First-principles data

With r²SCAN, we obtain for LuBiO3 (Pnma, No. 62) a hole mass (harmonic mean over directions) of 1.582 m_e.

With PET-OMat-S (machine-learned potential), we obtain for the neutral Si vacancy (VSi) (5-fold site) in Ca2ScPt4Si3 (C222, No. 21) (30-atom supercell, referenced to the pure elements) a formation energy of 1.90 eV.

Calculations on Cd on the Zr site (CdZr) in ZrNi2Si2 (I4/mmm, No. 139) (1 of 5 replaced) with optPBE-vdW yield a density of states within about 0.4 eV of the Fermi level of 0.561 states/eV per atom.

With r²SCAN, we obtain for a neutral Zr-on-Sb antisite defect (ZrSb) (next to 3 Ti and 3 Zr) in ZrTi3Sb2P2 (P3m1, No. 156) (32-atom supercell, referenced to the pure elements) a formation energy of 3.74 eV.

With SOGGA, we obtain for the neutral Rh vacancy (VRh) in Y2Rh3Si (P63/mmc, No. 194) (36-atom supercell, referenced to the pure elements) (remark: doubtful: it includes the strain energy of another functional's geometry) a formation energy of 2.77 eV.

Calculations on the neutral Ca vacancy (VCa) in CaMg6La (P-6m2, No. 187) (supercell size: 48 atoms) with r²SCAN yield a mean outward shift of the defect site's first shell of neighbours of -0.197 Å and a largest shift of a host atom of 0.620 Å.

Calculations on Hf6Co4Si3Ge3 (Amm2) with GGA-PBEsol yield a density of states within about 0.4 eV of the Fermi level of 0.734 states/eV per atom and an energy of mixing from Hf3Co2Si3 and Hf3Co2Ge3 in the Cmcm structure of 2.731 meV/atom.

With GGA-PBEsol, we obtain for the (010) facet of double perovskite Y2CoMnO6 (8.3 Å slab) a net magnetic moment of 0.46 μB/atom.

With MACE-MPA-0 (machine-learned potential), we obtain for Ni2As (Fm-3m, No. 225) a lowest optical phonon at the zone centre (negative if imaginary) of 176.8 cm⁻¹.

Calculations on the (010) surface of MgSnO2 (Ama2) (9.3 Å film) with HSE06 yield a calculated band gap of 2.55 eV.

With optB88-vdW, we obtain for the (001) facet of Cs2PdH2 (Pnnm, No. 58) (13.6 Å slab) an electron affinity of 1.66 eV.

Calculations on Hf2Zr2Nb3N7 (C2/m, No. 12) with r2SCAN+SOC (remark: doubtful: it includes the strain energy of another functional's geometry) yield a formation energy of -1.59 eV/atom.